Simulation summary

Within DFT (PBE), CdZnW2O8 in P2 (-0.8% uniaxial strain along [001]) (remark: doubtful) is found to have a harmonic average of the effective mass of holes over crystal directions of 1.132 m₀.

Within r2SCAN meta-GGA, Cu2K2SeTe in P4mm (remark: doubtful) is found to have a harmonic average of the effective mass of holes over crystal directions of 0.472 m₀.

ZnBeS2 in R3m was studied in AM05, where its harmonic average of the effective mass of holes over crystal directions equals 0.471 m₀.

Lu2ScAlO6 in P4/mmm was studied in LAK (remark: doubtful), where its harmonic average of the effective mass of holes over crystal directions equals 0.697 m₀.